formula & case & theory & remark & result \\
\hline
substitutional In on the Ru site in amorphous Ru$_{46}$W$_{28}$N$_{26}$ & averaged over sites & r²SCAN & a learned potential made the glass & net atomic charge of In from Bader analysis 0.59 e; V$_{Bader}$(In) 14.9 Å3; In magnetic moment 0 μB; distance between In and the closest atom 2.37 Å \\
elementary step IrH(PF$_3$)$_4$* → Ir(PF$_3$)$_4$* + H* on P-covered Ir(111) with 5.0 preadsorbed P atoms per nm² & 1.61 nm² surface supercell & r²SCAN+rVV10//rev-vdW-DF2 & this method puts whole depositions too far uphill & Δ$_r$E for separately adsorbed species -0.72 eV \\